DFT results

[r2SCAN meta-GGA] Sn2Nb2S7Se [P3m1], Ga_{Nb} (next to 3 S and 3 Se), 1 in 6: density of states within about 0.4 eV of the Fermi level = 0.263 states/eV per atom